With DFT (r2SCAN), we obtain for Pd substituting for Ru in amorphous Ru₇₀Ta₃₀ (sample mean, one value per site) (remark: not checked against measurements; a learned potential made the glass; sites were chosen for an easy hop of the host's atom) an E_bind to an adjacent Ru vacancy (> 0 for attraction) of 0.20 eV and a hopping barrier to a neighbouring vacant Ru site of 0.29 eV.

Calculations on Au substituting for Ru in amorphous Ru₇₀Ta₃₀ (sample mean, one value per site) with RPBE on r2SCAN geometries (remark: not checked against measurements; a learned potential made the glass; only 2 sites gave a value; sites were chosen for an easy hop of the host's atom) yield an E_bind to an adjacent Ru vacancy (> 0 for attraction) of 0.27 eV and a hopping barrier to a neighbouring vacant Ru site of 0.15 eV.